Calculated properties

r2SCAN molecular dynamics run on MgO [Fm-3m], Mg knock-on, 6 O nearest neighbours, 184-atom supercell at 0 K, initial velocity ~3° from [110] and 43° from the vector to one of those neighbours, aimed to pass 0.1 Å from the Mg atom 3.0 Å ahead finished: largest single-atom E_kin excluding the struck atom, following a recoil of 11.9 eV = 2.2 eV, largest single-atom E_kin excluding the struck atom, following a recoil of 17.2 eV = 4.1 eV, largest single-atom E_kin excluding the struck atom, following a recoil of 20.6 eV = 6.0 eV, largest single-atom E_kin excluding the struck atom, following a recoil of 24.8 eV = 8.7 eV, largest single-atom E_kin excluding the struck atom, following a recoil of 29.7 eV = 12.2 eV, largest single-atom E_kin excluding the struck atom, following a recoil of 32.6 eV = 14.5 eV
r2SCAN molecular dynamics run on Si [Fd-3m], Si knock-on, 4 Si nearest neighbours, 144-atom supercell at 0 K, initial velocity ~3° from [221] and 19° from the vector to one of those neighbours, aimed to miss the Si atom 2.2 Å ahead by 0.8 Å finished: largest single-atom E_kin excluding the struck atom, following a recoil of 17.2 eV = 9.1 eV
r2SCAN molecular dynamics run on Al2O3, O knock-on, α-Al2O3 structure type, 4 coordinating Al atoms, supercell of 190 atoms at 0 K, momentum imparted along [-0.77 -0.23 1 0.05], 53° from the vector to a coordinating atom, O atom 2.5 Å ahead lying 0.6 Å off the recoil line finished: largest single-atom E_kin excluding the struck atom, following a recoil of 11.9 eV = 2.6 eV, largest single-atom E_kin excluding the struck atom, following a recoil of 14.3 eV = 3.3 eV, largest single-atom E_kin excluding the struck atom, following a recoil of 17.2 eV = 4.2 eV, largest single-atom E_kin excluding the struck atom, following a recoil of 20.6 eV = 4.9 eV, largest single-atom E_kin excluding the struck atom, following a recoil of 22.6 eV = 5.0 eV, largest single-atom E_kin excluding the struck atom, following a recoil of 24.8 eV = 4.9 eV
r2SCAN molecular dynamics run on SiGe [F-43m], Ge knock-on, 4 Si nearest neighbours, 144-atom supercell at 0 K, initial velocity ~3° from [-1-1-1] and 3° from the vector to one of those neighbours, aimed to miss the Si atom 2.4 Å ahead by 0.1 Å finished: largest single-atom E_kin excluding the struck atom, following a recoil of 6.91 eV = 4.0 eV, largest single-atom E_kin excluding the struck atom, following a recoil of 8.29 eV = 4.4 eV, largest single-atom E_kin excluding the struck atom, following a recoil of 9.95 eV = 5.3 eV, largest single-atom E_kin excluding the struck atom, following a recoil of 10.9 eV = 6.0 eV, largest single-atom E_kin excluding the struck atom, following a recoil of 11.9 eV = 6.6 eV
r2SCAN molecular dynamics run on Si3N4, Si knock-on, β-Si3N4 lattice, 182 atoms, T = 0 K, primary knock-on atom with 4 bonds to N, launched along [0.23 0.03 -0.26 1] at 60° to the vector to a bonded neighbour, aimed to miss the N atom 3.4 Å ahead by 1.2 Å finished: largest single-atom E_kin excluding the struck atom, following a recoil of 32.6 eV = 3.2 eV, largest single-atom E_kin excluding the struck atom, following a recoil of 35.7 eV = 2.6 eV